A nearest-neighbor V_W–V_W pair in 2H-WSe2 (2H polytype, at the measured lattice, charge 0) was studied in r²SCAN (remark: such values missed their lab check, which had only other elements), where its initial-state chemical shift of the selenium 3d binding energy for one atom 4.2 Å from the centre of the defect, referenced to the perfect lattice equals 0.19 eV, its initial-state W 4f core-level binding-energy shift relative to the perfect crystal (single atom 4.8 Å from the defect center, lower value of the 2 inequivalent sites at that distance) equals 0.14 eV, its initial-state chemical shift of the tungsten 4f binding energy, referenced to the perfect lattice, for the atom with the higher value of 2 distinct kinds lying 4.8 Å from the centre of the defect equals 0.22 eV and its initial-state chemical shift of the tungsten 4f binding energy for one atom 5.1 Å from the centre of the defect, referenced to the perfect lattice equals 0.23 eV.